Computed values

Formula	Symmetry	Method	Volume [Å³ per atom]
orthorhombic Cs₂SnI₂Cl₂	Fmm2, no. 42	DFT-r2SCAN	43.6
tetragonal Ba₄LaBiSe₄	P4/nmm, no. 129	DFT-PBE	36.9